Relaxed structures from a DFT study of the reaction CCO* → C2* + O* on Rh(111) precovered with 3.0 CHC per nm²

They can include metastable forms and reference structures, such as a clean host or a free molecule. Learned potentials proposed many of the starting structures, and made any amorphous part.

A slab (C6H3Rh64), relaxed in rev-vdW-DF2 with the first 32 atoms held:
73
Lattice="10.7803 0 0 -5.3901 9.336 0 0 0 22.5" pbc="T T F"
Rh 0 1.556 6
Rh 2.695 1.556 6
Rh 5.39 1.556 6
Rh 8.085 1.556 6
Rh -1.347 3.89 6
Rh 1.347 3.89 6
Rh 4.043 3.89 6
Rh 6.738 3.89 6
Rh -2.695 6.224 6
Rh 0 6.224 6
Rh 2.695 6.224 6
Rh 5.39 6.224 6
Rh -4.043 8.558 6
Rh -1.348 8.558 6
Rh 1.348 8.558 6
Rh 4.043 8.558 6
Rh 1.347 0.778 8.2
Rh 4.043 0.778 8.2
Rh 6.738 0.778 8.2
Rh 9.433 0.778 8.2
Rh 0 3.112 8.2
Rh 2.695 3.112 8.2
Rh 5.39 3.112 8.2
Rh 8.085 3.112 8.2
Rh -1.347 5.446 8.2
Rh 1.347 5.446 8.2
Rh 4.043 5.446 8.2
Rh 6.738 5.446 8.2
Rh -2.695 7.78 8.2
Rh 0 7.78 8.2
Rh 2.695 7.78 8.2
Rh 5.39 7.78 8.2
Rh 1.347 2.339 10.347
Rh 6.736 2.333 10.342
Rh 4.037 7.006 10.341
Rh 0.01 0.013 10.385
Rh 2.69 0.004 10.379
Rh 5.402 0.011 10.372
Rh 8.097 0.01 10.379
Rh -1.335 2.337 10.38
Rh 4.046 2.344 10.38
Rh 0 4.666 10.375
Rh 2.711 4.671 10.385
Rh 5.39 4.665 10.39
Rh 8.089 4.659 10.358
Rh -4.05 7.014 10.357
Rh -1.347 7.007 10.362
Rh 1.359 7.009 10.372
Rh -2.657 6.24 12.534
Rh -0.01 6.251 12.538
Rh -1.338 8.541 12.537
Rh 1.326 8.56 12.516
Rh 2.775 1.477 12.58
Rh 5.397 1.517 12.643
Rh 8.156 1.546 12.602
Rh 0.03 1.585 12.648
Rh -1.368 3.932 12.573
Rh 3.992 3.866 12.613
Rh 6.739 3.944 12.587
Rh 1.319 4.016 12.582
Rh 5.46 6.175 12.573
Rh -4.035 8.517 12.603
Rh 4.055 8.653 12.582
Rh 2.673 6.27 12.655
C 6.669 2.306 13.849
C 1.391 2.365 13.778
C 4.053 6.992 13.797
C 2.556 3.053 14.099
C 5.209 7.687 14.117
C 7.828 2.966 14.169
H 8.303 3.231 15.115
H 2.96 3.293 15.088
H 5.627 7.955 15.091
